Simulation summary

Ca2AlTaO6 in Fm-3m was studied in SevenNet-0+D3(BJ) (machine-learned potential), where its lowest zone-centre optic mode frequency (negative when imaginary) equals -198.0 cm⁻¹.
Within AFQMC, H2 Pb1 S1 in No. 8 is found to have an atomization energy per atom of 2.893 eV atom⁻¹.
Within r2SCAN+D3(BJ), Hf1 Pt4 Se9 Te1 in No. 156 (biaxially strained by +2.4% in the (0001) plane) is found to have an average DOS within approximately ±0.4 eV of the Fermi level of 0.250 states/eV per atom, a ΔE vs. the undeformed cell of 12.70 meV/atom and an average in-plane stress (σ_xx + σ_yy)/2 (tensile > 0) of 3.734 GPa.
Within r²SCAN, C1 Ge8 Si1 in No. 44 (biaxially strained by -2.4% in the (001) plane) is found to have a maximum first-shell bond length around carbon of 2.154 Å and a strain along the (001) plane normal of 1.675 %.
Al1 Ir2 Si1 in No. 225 was studied in rev-vdW-DF2 (remark: without LO-TO splitting), where its highest optical phonon frequency at Γ equals 326 cm⁻¹.
Li1 Na1 O4 Si1 Sr1 in No. 82 (biaxially strained by -2% in the (001) plane) was studied in r2SCAN+D4, where its lowest zone-centre optic mode frequency (negative when imaginary) equals 149.4 cm⁻¹, its orientationally averaged electronic relative permittivity ε_r,∞ equals 2.817, its direction-averaged n(0) equals 1.678 and its double refraction (n_e − n_o) equals 0.019.
Au1 Co1 Na2 O4 in No. 8 (biaxially strained by -0.75% in the (100) plane) was studied in HSE06, where its unit-cell parameter a equals 5.648 Å, its unit-cell edge length b equals 3.647 Å, its c-axis length equals 10.99 Å, its crystal density equals 5.368 g cm⁻³, its avg. NN distance r_NN equals 1.972 Å and its minimum distance from Na to its nearest neighbors equals 2.300 Å.
C3 N6 Y2 in No. 12 was studied in r²SCAN, where its lowest zone-centre optic mode frequency (negative when imaginary) equals 110.5 cm⁻¹, its orientationally averaged electronic relative permittivity ε_r,∞ equals 4.208 and its direction-averaged n(0) equals 2.051.
Within PBEsol, Cd1 K2 Te2 in No. 72 is found to have a bulk modulus K of 17 GPa.
Within HISS, Al1 Li1 Y4 Zn2 in No. 166 is found to have an average DOS within approximately ±0.2 eV of the Fermi level of 0.657 states/eV per atom.
Within WC, Al1 O4 Sr2 in No. 139 is found to have an atomic volume of 12.7 Å³/atom.
Within PBEsol, barium silicofluoride in No. 166 (+2% axial strain in the [0001] direction) is found to have a lowest zone-centre optic mode frequency (negative when imaginary) of 20.70 cm⁻¹.
LaInF6 in R-3 was studied in r²SCAN, where its E_f equals -3.56 eV atom⁻¹.
Within PET-OMat-S (machine-learned potential), B1 In3 N4 in No. 215 (remark: without LO-TO splitting) is found to have a highest optical phonon frequency at Γ of 654 cm⁻¹.
Al4P2AsSb in I-4 was studied in M08-HX, where its computed band gap equals 3.73 eV.
Within r²SCAN, Hf3 Mn1 O1 in No. 221 is found to have a crystal density of 11.96 g cm⁻³, an avg. NN distance r_NN of 2.373 Å, a unit-cell parameter a of 4.383 Å and an avg. NN distance at the Hf site (2 neighbors) of 2.191 Å.